DFT results

1. α-alumina, C-vacancy pair (C_Al–V_O), charge 0, spin 1/2, about C1 symmetry, nucleus: Al with 6 O at 1.82 to 2.01 Å, 2.9 Å from the atom with the most spin: PBEsol on HSE06 geometries (remark: this charge is never the stable one) quadrupole coupling eQVzz/h of ²⁷Al 2.94 MHz, net spin on the atom (in its Voronoi cell) 0.007 electrons